| Formula | Symmetry | System | Functional | Result |
|---|---|---|---|---|
| Pt2GaSb | Pmn21 | +1.2% biaxial strain in the (001) plane | DFT-PBEsol | cell volume per atom 17.8 A^3/atom |
| In2SbBi | P4mm | - | PBE+D3(BJ) | lattice parameter a 4.881 Å; length of lattice vector c 4.783 Å; calculated density 8.165 g/cm³; average nearest-neighbor distance 3.075 Å; shortest Bi–X distance (X in the first shell) 3.116 Å; maximum distance from Bi to its first-shell neighbors 3.116 Å |